Computed values

With transition-state theory on optB88-vdW//r2SCAN+rVV10 (no better than guessing on published processes), we obtain for the initial uptake of (cyclopentadienyl)tris(dimethylamido)hafnium with no inhibitor on bare cubic TaN(100), distorted versus amorphous SiO2 with 4.1 OH per nm² (P_prec = 10 Pa) (remark: r2SCAN+rVV10 missed its lab check on sticking probabilities; first steps on ideal surfaces, not a film's selectivity; one patch of a glass that a learned potential made; the slab has a lower form; this approach missed its lab check on selectivity; uptake on TaN(100) may be too high) a log₁₀(r(TaN(100))/r(SiO2)), T = 150 °C of 0.0, a log₁₀(r(TaN(100))/r(SiO2)), T = 250 °C of 0.0 and a log₁₀(r(TaN(100))/r(SiO2)), T = 350 °C of 0.0.